HSE06 run on barium calcium arsenide (BaCaAs₂) (P-6m2, No. 187) finished: theoretical band gap = 0.5 eV
HSE06 run on silver zinc bromide (Ag₂ZnBr₄) (I-4, No. 82) finished: lowest optical phonon at the zone centre (negative if imaginary) = 28.78 cm⁻¹
HSE06 run on ZnInAsSe (R3m), +0.5% biaxial strain in the (0001) plane finished: theoretical smallest direct gap = 0.974 eV, energy relative to the unstrained cell = 0.379 meV/atom, mean in-plane stress, positive in tension = 0.604 GPa
HSE06 run on yttrium copper hafnium sulfide (YCuHfS₄) (Imma, No. 74) finished: theoretical band gap = 1.0 eV
r2SCAN-L run on Sr-La-Ag-Sn compound SrLaAgSn (F-43m, No. 216) finished: volume = 30 Å³ per atom
r2SCAN0 run on YInS2 (R-3m), on the lattice of YInSe2 finished: theoretical band gap = 2.5 eV
PET-OMAD-S (machine-learned potential) run on Nb-Pt-Cu compound NbPtCu (P-6m2, No. 187) finished: elastic constant C44 = 44.35 GPa, Poisson's ratio (Hill average) = 0.346, longitudinal speed of sound in a polycrystal = 4.766 km/s, transverse speed of sound in a polycrystal = 2.311 km/s, elastic Debye temperature = 316.6 K
MS2 run on lithium calcium phosphide (LiCaP) (P-6m2, No. 187) finished: volume = 20 Å³ per atom
MACE-MPA-0 (machine-learned potential) run on BaSrGe₂O₆ (Fm-3m, No. 225) (remark: without LO-TO splitting) finished: highest zone-center phonon = 658 cm⁻¹
r2SCAN run on Fe₂CoNiPd₄P₄ (I-42m, No. 121) finished: density of states within about 0.4 eV of the Fermi level = 0.364 states/eV per atom
SOGGA run on CdZn₄Se₄Te (R3m, No. 160) finished: formation energy = -0.5 eV per atom
r2SCAN+rVV10 run on GeSi₃C₃Sn (Pmm2, No. 25) (remark: without LO-TO splitting) finished: highest zone-center phonon = 867 cm⁻¹